Compound; Space group; Theory; Elastic shear modulus [GPa]; Tensile modulus [GPa]; Poisson's ratio; Crystal density [g/cm³]; Bulk modulus B [GPa]; Universal elastic anisotropy index; observed
LaMg2Rh; Cmcm; DFT-r2SCAN; 21.0; 55.5; 0.32; 5.21; 52.2; 2.5; -
YMnAl3; Pnma; DFT-r2SCAN; 54.2; 132; 0.22; 3.99; 77.5; 0.22; -
C6H18FeHgN4S5Sb2; P-1; r2SCAN+rVV10; 8.3; 21.6; 0.30; 3.12; 18.3; 1.1; -
HfFe2P2; P-3m1; DFT-r2SCAN; 76.1; 191; 0.25; 8.09; 128; 0.66; -
Co2Sb3; R-3c; DFT-r2SCAN; 57.5; 147; 0.28; 8.39; 111; 0.57; -
β-BaB2O4; -; DFT-r2SCAN; 11.8; 33.0; 0.40; 3.83; 47.9; 25; shear modulus = 11 GPa (β), Young's modulus = 30 GPa (β), Poisson's ratio = 0.41 (β), density = 3.85 g/cm³ (β, calculated from X-ray cell, X-ray diffraction), bulk modulus = 60.6 GPa (β)
Bi3Se4Br; C2/m; r2SCAN+rVV10; 16.2; 42.1; 0.30; 7.37; 33.5; 0.74; -
MoRu3; P63/mmc; DFT-r2SCAN; 172; 439; 0.27; 11.9; 321; 0.04; -
Hf2Pt3Cu; P4mm; DFT-r2SCAN; 72.4; 193; 0.33; 16.7; 193; 0.93; -
SrPdSb2; Cmcm; r2SCAN+rVV10; 21.0; 57.0; 0.35; 6.83; 63.1; 0.40; -
Ti3VRu2; P4/mmm; DFT-r2SCAN; 97.2; 247; 0.27; 7.38; 177; 0.12; -
ScTiC2; P63/mmc; DFT-r2SCAN; 142; 343; 0.21; 4.27; 196; 0.04; -